[GGA-PBEsol] clean, 2×1-reconstructed (001) face of silicon, band of the twist of SiH2 bonded to two Si (mixed with the motion of the slab's own bonds; one mode per cell) at the reacting site after the step SiH2(g) → SiH2* (at the two atoms of one dimer (bare Si and bare Si)), 2.4 nm² supercell (remark: not checked against measurements; the product may have lower forms; rough, from few k-points): in-plane IR intensity per cell (x + y) = 2.4 km/mol
[r²SCAN] 4H-SiC, (Oᵢ + Si_{C}) complex, 4H polytype, charge +2, C1 symmetry, local vibrational mode: the 4th highest of 5, mostly of atoms other than the defect's O and Si, in a phonon gap (remark: its lab check passed, but had no case like this): ²⁸Si→³⁰Si isotope shift of the harmonic frequency for the defect's Si atom = -1.3 cm^-1, change in harmonic vibrational frequency when carbon-13 replaces one carbon-12 atom 2.04 Å from the defect's silicon = -16.5 cm^-1
[PBE0-D3(BJ)//ωB97X-D3(BJ)] reaction PtS(g) → Pt(g) + S(g) (remark: not checked against measurements; includes a large, rough spin-orbit shift; a ground state's spin is unsure): 0 K bond dissociation energy = 4.02 eV
[HSE06 on r²SCAN geometries] amorphous In-Zn-O with In:Zn = 1:3, In atom (bonded to 6 O at 2.15 to 2.26 Å), no defects, quench #3 (remark: such values missed their lab check, which had only other elements; a learned potential made the glass): ¹¹⁵In NQCC (C_Q) = 127 MHz